Calculated properties

a ferroelectric o-phase (Pca21) Hf₀.₅Zr₀.₅O₂ (111) layer between two grounded Ru (0001) contacts (6 cation layers, ordered alloy, hcp Ru strained to match the film, abrupt interfaces, single domain, P referenced to cubic fluorite, 1/2 extra F per outermost cation at the top interface, P pointing toward that interface) was studied in LDA on r2SCAN+rVV10 geometries (remark: not checked against measurements), where its shift of the top interface's electron barrier from the stoichiometric interface's equals 0.09 eV.
a ferroelectric o-phase (Pca21) Hf₀.₅Zr₀.₅O₂ (001) layer between two grounded Mo (110) contacts (thickness 8 cation layers, ordered alloy, bcc-Mo strained to the film's in-plane lattice, single domain, abrupt interfaces, cubic fluorite as the polarization reference, top interface enriched by 1/2 N per outermost cation, polarization pointing down) was studied in LDA on r2SCAN+rVV10 geometries (remark: not checked against measurements), where its shift of the top interface's electron barrier from the stoichiometric interface's equals -0.11 eV.
Within TASK on r2SCAN+rVV10 geometries, (0001)-oriented wurtzite Al₀.₆₇Sc₀.₃₃N between shorted (111)-oriented aluminum electrodes (8 cation planes thick, ordered alloy with zigzag chains of the rarer cation, fcc Al strained to fit the film, abrupt single-domain model, with 1 N added for each outermost cation at its top interface, polarized toward the top interface) (remark: not checked against measurements; an electrode reconstructed; a band edge is near the Fermi level in r2SCAN+rVV10, so carriers may spill into the film; an electrode reconstructed in the reference capacitor) is found to have a shift of the top interface's electron barrier from the stoichiometric interface's of -1.17 eV.
Within r2SCAN+rVV10, a shorted capacitor of polar (Pca21) Hf0.5Zr0.5O2 (001) between W(110) electrodes (8 cation planes thick, ordered alloy, bcc W strained to fit the film, abrupt single-domain model, polarization counted from cubic fluorite, with W in place of all the outermost cations and 1 O added for each outermost cation at its top interface, polarized toward the top interface) (remark: not checked against measurements) is found to have a shift of the top interface's electron barrier from the stoichiometric interface's of -0.50 eV.
a shorted capacitor of polar (Pca21) Hf0.5Zr0.5O2 (001) between Ti-ended TiN(111) electrodes (8 cation planes thick, ordered alloy, rock-salt TiN strained to fit the film, abrupt single-domain model, polarization counted from cubic fluorite, with 1/2 N added for each outermost cation at its top interface, polarized toward the top interface) was studied in r2SCAN+rVV10 (remark: not checked against measurements; a band edge is near the Fermi level in r2SCAN+rVV10, so carriers may spill into the film; the reference film became distorted at an interface), where its shift of the top interface's electron barrier from the stoichiometric interface's equals -0.22 eV.
Within RPBE on r2SCAN+rVV10 geometries, the short-circuited Pt/PbTiO₃/Pt heterostructure (tetragonal P4mm film, all layers (001)-oriented) (17 cation planes thick, ending in PbO, fcc Pt strained to fit the film, single domain, with Ba in place of all the outermost cations at its top interface, polarized toward the top interface) (remark: not checked against measurements; carriers spilled into the film in r2SCAN+rVV10, so barriers and fields reflect a pinned band edge, not the interface) is found to have a shift of the top interface's electron barrier from the stoichiometric interface's of -0.87 eV.
Within RPBE on r2SCAN+rVV10 geometries, a shorted capacitor of wurtzite Al0.67Sc0.33N (0001) between Pt(111) electrodes (8 cation planes thick, ordered alloy with zigzag chains of the rarer cation, fcc Pt strained to fit the film, abrupt single-domain model, with 1/3 N removed for each outermost cation at its top interface, polarized away from the top interface) (remark: not checked against measurements) is found to have a shift of the top interface's electron barrier from the stoichiometric interface's of -0.20 eV.